DFT results

SevenNet-l3i5 (machine-learned potential) gives a neutral nickel monovacancy (next to 4 Co, 2 Fe, 4 Ni and 2 Pd) in Fe-Co-Pd-Ni compound FeCo2PdNi4 in P-4m2, no. 115 (32-atom simulation cell, with respect to the elemental phases) a formation enthalpy of 1.33 eV.
HISS+SOC predicts that a phosphorus-on-nitrogen substitution (site 3 of 4) in scandium gallium nitride (Sc6GaN7) in I4/mmm, no. 139 (14.3% P-doped) (remark: doubtful: the k-points may have missed a band edge, or a crossing of bands) has a calculated largest gap near E_F of 0.361 eV and a calculated occupied-unoccupied gap of 0.361 eV.
rVV10 gives PdGeSe4 in P2/m, no. 10 a DOS within ~0.2 eV of E_F of 0.322 states/eV per atom, a polycrystalline shear modulus in the Voigt-Reuss-Hill approximation of 15.88 GPa, an E_Hill of 42.11 GPa and a Poisson's ratio ν_H in the Hill approximation of 0.326.
MS0 gives a neutral H interstitial in MgZnO2 in Pmc21 (32-atom cell, from the pure elements) (remark: doubtful: it includes the strain energy of another functional's geometry) a formation enthalpy of 1.98 eV.
r2SCAN+D3(BJ)-ATM gives the Ti-V compound TiV5 in Cmmm, no. 65 a DOS within ~0.2 eV of E_F of 1.598 states/eV per atom.
GGA-PBEsol gives the (101) facet of Ti-Au compound TiAu2 in I4/mmm, no. 139 (slab thickness = 12.7 Å) a DOS within ~0.2 eV of E_F of 0.894 states/eV per atom, a spin polarisation of the electronic states near the Fermi level of 18.33 % and a maximum local spin moment of 0.322 Bohr magnetons.
HSE gives lanthanum platinum aluminum boride (La3Pt9AlB2) in P-3m1, no. 164 a DOS within ~0.4 eV of E_F of 0.237 states/eV per atom.
HSE gives the (010) facet of BaO6Cl2 in Fdd2, no. 43 (slab thickness = 6.7 Å) a mean distance to the closest neighbouring atom of 1.607 Å, a slab thickness d between the centres of the outermost atoms of 6.385 Å and a minimum nearest-neighbour distance of 1.466 Å.